compound; space group; system; method; mean NN distance [Å]; average distance from the Se site to the atoms in its nearest-neighbour shell [Å]
orthorhombic ordered Hf0.5Ti0.5Se2; Pmn21; fixed HfTiS4 cell; r2SCAN; 2.443; 2.504